Task: estimate the PBEsol on r2SCAN+rVV10 geometries result for a freestanding (100)-oriented tetragonal Hf0.5Zr0.5O2 (P42/nmc) thin film with a thickness of 8 cation layers (indexed on a 3.6 × 3.6 × 5.2 Å cell, Hf and Zr in alternate planes, with 2 H2O taken up on each face per 37 Å² cell) (remark: the same calculation in r2SCAN+rVV10 missed its lab check; the bare film is only metastable).
Answer: mean H2O uptake energy per molecule, relative to the adsorbate-free film (negative if downhill) -1.695 eV